Simulation summary

Calculations on Au₂O₃ [Fdd2, orthorhombic] with r²SCAN yield a formation energy per atom of -0.1 eV/atom. Experimentally, it has a formation enthalpy of -12.98 kJ/mol, or -0.02691 eV/atom (298 K).
With r2SCAN+U, we obtain for a random alloy of Ca0.6Sr0.4Ni4O8 [R-3m] a formation energy per atom of -1.3 eV/atom.
Calculations on a substitutionally disordered alloy of Ca₀.₇₄₆La₀.₂₅₄ [Fm3̄m, cubic] with r²SCAN yield a formation energy per atom of 0.1 eV/atom.
With r²SCAN, we obtain for AsMnV [P4/nmm, tetragonal] a formation energy per atom of -0.5 eV/atom.